RbIrS2 (R3m); HSE06 hybrid DFT; volume: 21.1 Å³ per atom